Simulation summary

r2SCAN+U shifted to the HSE06 gap gives Cr1 F6 Sr1 [C2/m] a n (λ = 589 nm, E at 23° to a) of 1.60, a real part of the refractive index for E ∥ b at 589 nm of 1.69 and a n (λ = 589 nm, E at 36° to c) of 1.70.

r2SCAN+rVV10 shifted to the HSE06 gap gives Br8 Mg1 Sn3 [C222] a refractive index n along [100] at λ = 589 nm of 3.04, a real part of the refractive index for E ∥ b at 589 nm of 2.31 and a refractive index at 589 nm for light polarized along c of 3.03.

r2SCAN+U shifted to the HSE06 gap predicts that Cd2 Co1 F8 Pb1 [P2/m] has a n (λ = 589 nm, E at 24° to a) of 1.70, a real part of the refractive index for E ∥ b at 589 nm of 1.71 and a n (λ = 589 nm, E at 27° to c) of 1.71.

r2SCAN+rVV10 shifted to the HSE06 gap predicts that C3H3O3N2Br [P2_1/m] has a real part of the refractive index for E ∥ b at 589 nm of 1.51, a n (λ = 589 nm, E at 19° to c) of 1.94 and a n (λ = 589 nm, E at 35° to a) of 2.02.

r2SCAN+rVV10 shifted to the HSE06 gap gives Br2 Cs2 Ge1 I2 [I4/mmm] an ordinary refractive index at 589 nm of 2.95 and a refractive index at 589 nm for light polarized along c of 2.06.

r2SCAN+rVV10 shifted to the HSE06 gap predicts that Ba2Mg2Bi3 [C2/m] has a n (λ = 589 nm, E at 52° to c) of 3.81, a real part of the refractive index for E ∥ b at 589 nm of 3.92 and a n (λ = 589 nm, E at 16° to a) of 4.24.

r2SCAN shifted to the HSE06 gap predicts that Ga1 In1 S4 Zn1 [I-4] has an ordinary refractive index at 589 nm of 2.44 and a refractive index at 589 nm for light polarized along c of 2.43.

r2SCAN shifted to the HSE06 gap gives Ag1 P1 Sr1 [I4_1md] an ordinary refractive index at 589 nm of 3.64 and a refractive index at 589 nm for light polarized along c of 5.33.

r2SCAN+rVV10 shifted to the HSE06 gap predicts that K4 La3 Np1 Te8 [R-3m] has an ordinary refractive index at 589 nm of 2.94 and a refractive index at 589 nm for light polarized along c of 2.50.

r2SCAN shifted to the HSE06 gap predicts that tetragonal Rb2KInF6 has an ordinary refractive index at 589 nm of 1.43 and a refractive index at 589 nm for light polarized along c of 1.44.

r2SCAN shifted to the HSE06 gap gives Li3SmS3 [R-3] an ordinary refractive index at 589 nm of 2.21 and a refractive index at 589 nm for light polarized along c of 2.25.

r2SCAN+U shifted to the HSE06 gap gives Cl6 Cr1 Mn1 Na1 [P-31c] an ordinary refractive index at 589 nm of 1.87 and a refractive index at 589 nm for light polarized along c of 1.84.